First-principles data

crystal; symmetry; system; method; calculated smallest direct gap [eV]
monoclinic ordered Hf₀.₂₅Ti₀.₇₅O₂; No. 8; -1% (100) biaxial strain; PBE0; 4.845
trigonal PbInAlF₆; No. 149; -; DD-r2SCANH; 5.725